DFT results

compound & space group & functional & result \\
\hline
NaDyNiWO$_{6}$ & P2$_{1}$ & r2SCAN+U & bulk modulus 152 GPa \\
NaMnCrCl$_{6}$ & P-31c & r2SCAN+U & hole mass (in the ab plane) 6.9 m_e; hole mass (along c) 10 m_e \\
RbInBr$_{2}$ & P4/mmm & r2SCAN+rVV10 & mean Bader charge (Rb) 0.83 e; mean Bader charge (In) 0.71 e; mean Bader charge (Br) -0.77 e \\
MnIr2Ga8 & C2/m & r²SCAN & magnetic moment 0.00 μB/atom \\
Ba$_{7}$Bi$_{2}$AsO$_{2}$ & I4/mmm & r2SCAN+rVV10 & field gradient Vzz (Bi) -11.0 ×10²¹ V/m²; field gradient's asymmetry (Bi) 0.00; quadrupole coupling size (Bi) 112 MHz; highest NQR line (Bi) 18.7 MHz; field gradient Vzz (As) -2.54 ×10²¹ V/m²; field gradient's asymmetry (As) 0.00 \\
CaRhBN & P4/nmm & r²SCAN & elastic constant (C11) 217 GPa; elastic constant (C12) 140 GPa; elastic constant (C13) 86.3 GPa; elastic constant (C33) 279 GPa; elastic constant (C44) 65.2 GPa; elastic constant (C66) 114 GPa \\
Ti$_{3}$N$_{2}$S & P6$_{3}$/mmc & HSE06 & calculated band gap 0.00 eV \\
RhCu$_{8}$ & I4/mmm & r²SCAN & permittivity at 633 nm (ε1) -11; permittivity at 633 nm (ε2) 17 \\
Fr$_{2}$AuO$_{2}$ & I4/mmm & r2SCAN+rVV10 & volume 28.1 Å³/atom \\
CsBr$_{2}$ & I4/mmm & r2SCAN+rVV10 & energy above hull 30 meV/atom; cohesive energy 2.64 eV/atom; density 3.82 g/cm³ \\
Pd$_{3}$BiSb & C2/m & r²SCAN & states at Fermi level with spin-orbit coupling 0.41 per eV per atom \\
CrFeB & Pnma & r²SCAN & formation energy -0.16 eV/atom \\